Computed values

KLi(N3)2 [C2/m] by DFT (r2SCAN) → E_f -0.13 eV/atom
CaPb4Te5 [I4/mmm] by r²SCAN+rVV10 → net magnetic moment μ 0.00 μB per atom
Sr(OH)F·H2O [Pmc21], compare: mixture by DFT-PBEsol → GGA-PBEsol bandgap Eg 5.17 eV
Ti3Mo2Mn10Al5 [C2/m] by DFT (r2SCAN) → net magnetic moment μ 1.19 μB per atom
monoclinic lithium metavanadate [C2/c] by DD-r²SCANH → DD-r²SCANH Eg(min. direct) − Eg(fundamental) 0.13 eV
Y3Al3Si2B [P-62m] by DFT (r2SCAN) → E_f -0.50 eV/atom
Pt2ZnP [Pmn2_1] by DFT (r2SCAN) → density 13.28 g/cm^3, E_compound − E_competing phases 183 meV atom⁻¹, cohesive energy per atom 4.51 eV/atom, density of states at the Fermi level 0.24 per eV per atom
Li2(N3)Cl [Pmc2_1] by DFT-PBE → cell volume per atom 19.9 Å³/atom